With SevenNet-0+D3(BJ) (machine-learned potential), we obtain for Ta5NbO15 [P1, triclinic] a bulk modulus of 124 GPa.
Calculations on Cd4Hg4SSeTe6 [Pmm2, orthorhombic] with Stillinger-Weber (force field) yield a bulk modulus of 45 GPa.
With PET-OMat-S+D3(BJ) (machine-learned potential), we obtain for Cd6Te5Se [P31m, trigonal] a bulk modulus of 41 GPa.
Calculations on Al5As4Sb [I-4m2, tetragonal] with PBEsol yield a bulk modulus of 68 GPa.